Crystal & Case & Functional & Remark & k_B T² d ln k_des/dT for molecular desorption at 250 °C [eV] & log10 of the pre-exponential factor for molecular desorption in s⁻¹ at 250 °C & log10 of the rate coefficient for molecular desorption in s⁻¹ at 150 °C & log10 of the rate coefficient for molecular desorption in s⁻¹ at 250 °C & log10 of the rate coefficient for molecular desorption in s⁻¹ at 350 °C \\
\hline
amorphous HfO2 with 6.7 OH/nm² & HfCl4 adsorbed on a full inhibitor layer of CF3C2H4SH (bound by CF3C2H4SH + OH* → C3H4SF3* + H2O; 3.3 per nm²), less one molecule per cell,, in-plane cell area 1.19 nm² & transition-state theory on r2SCAN+rVV10 & not checked against measurements; one patch of a glass that a learned potential made; with estimated vibrations & 1.58 & 17.2 & -1.6 & 2.0 & 4.4 \\